Simulation summary

V2SeS3N6Cl4 (space group P1) was studied in optB88-vdW (remark: doubtful: it includes the strain energy of another functional's geometry), where its ΔH_mix relative to VS2N3Cl2 (P-1) and VSe2N3Cl2 (P-1) equals -3.836 meV per atom.
Within DFT (r2SCAN), Hf2Zr5TaON7 (space group P1) (far pair) is found to have a density of states within about 0.4 eV of the Fermi energy of 0.304 states/eV per atom.
Within DFT (r2SCAN), a (110)-oriented MnFeAl2 surface (space group Cmcm) (thickness t = 12.2 Å) (remark: doubtful) is found to have a density of states within about 0.2 eV of the Fermi energy of 0.494 states/eV per atom, a spin polarization P close to the Fermi level of -27.43 % and a maximum local spin moment of 3.361 μ_B.
Cu2HgSiTe2S2 (space group Fmm2) was studied in PET-OMAD-S (machine-learned potential), where its shear modulus (VRH average) equals 20.20 GPa, its aggregate Young's modulus Y (VRH) equals 54.46 GPa, its largest normal-mode wavenumber at the simulation cell's Brillouin-zone center equals 440.9 cm⁻¹, its ΔH_mix relative to Cu2HgSiTe4 (I-42m) and Cu2HgSiS4 (I-42m) equals 42.56 meV per atom, its Poisson's ratio νH in the Hill approximation equals 0.348 and its speed of sound (longitudinal, polycrystalline) equals 3.770 km/s.
A Ge-for-O substitution (site 3 of 4) in monoclinic strontium orthosilicate (1 of 16 replaced) was studied in rMS-RPBEl (remark: doubtful: the cell isn't fully relaxed), where its energy of substitution equals 7.80 eV.
Within hybrid DFT (HSE06), Zr4AuAs (space group P4/mcc) is found to have a density of states within about 0.4 eV of the Fermi energy of 0.607 states/eV per atom.
The (110) surface of Ti4Ta4W3 (space group C2/m) (8.9 Å film) was studied in r2SCAN+SOC (remark: doubtful: it includes the strain energy of another functional's geometry), where its E_surf equals 2.72 J/m2.
Within DFT (LDA), In4Al3N7 (space group I-4m2) is found to have a calculated maximum bandgap in the neighbourhood of the Fermi energy of 0.752 eV and a calculated E_gap (HOMO-LUMO) of 0.752 eV.